Computed values

r²SCAN+rVV10 run on orthorhombic Bi₂SnHg(001) surface (Pmmn, no. 59) finished: work function φ = 4.3 eV
r²SCAN+rVV10 run on C12F12 (P63/m) finished: total magnetic moment per atom = 0.0 μB/atom
r2SCAN meta-GGA run on trigonal Al₆Co₅(0001) surface (P-3m1, no. 164) finished: adsorption energy of the undissociated N₂ molecule with the r²SCAN meta-GGA = -0.95 eV
r2SCAN meta-GGA run on cubic SnAlNb₆(111) surface (Pm-3, no. 200) finished: surface energy = 2.0 J/m2
r2SCAN meta-GGA run on cubic Al₂Ta₃N (P4₁32, no. 213), O at an interstitial site finished: O binding energy (one added atom) = 2.10 eV, partial atomic volume of a single added O atom = 7.8 Å³, change in total magnetization of the cell upon insertion of one O atom = 0.00 μB
r2SCAN meta-GGA run on rhombohedral Hf₂Y₂N₃ (R-3m, no. 166) finished: bulk modulus = 180 GPa
r²SCAN+rVV10 run on orthorhombic CdHg₂TeSe₂ (Cmc2₁, no. 36) finished: E_f = -0.3 eV per atom
the study of a defect (r²SCAN+rVV10, against HSE06's band edges) run on Sb16Se21S3 (P-1), Sn on Se's site finished: defect formation energy for a midgap Fermi level, minimized over the allowed atomic chemical potentials = 1.38 eV
HSE06 hybrid DFT run on orthorhombic Mo₇Sc₁₆AuO₄₈ (Fmmm, no. 69) finished: calculated E_gap = 0.0 eV
r2SCAN meta-GGA run on triclinic CrLi₄O₅ (P-1, no. 2) finished: theoretical density = 3.18 g/cm³, energy relative to competing phases = 46 meV atom⁻¹, E_coh per atom = 4.45 eV per atom
r2SCAN meta-GGA run on monoclinic InMgF₅(110) surface (C2/c, no. 15) (remark: perhaps lowered by a distortion) finished: surface energy = 0.3 J/m2
r²SCAN+rVV10 run on monoclinic SiO₂ (silicon(IV) oxide) (C2/m, no. 12) finished: theoretical density = 1.71 g/cm³, energy relative to competing phases = 42 meV atom⁻¹, E_coh per atom = 6.52 eV per atom; vs measured: SiO2 (hexagonal quartz-like): density 2.65 g/cm³; SiO2 (phase not stated): cohesive energy 445.8 kcal/mol (atomization enthalpy of polymeric solid)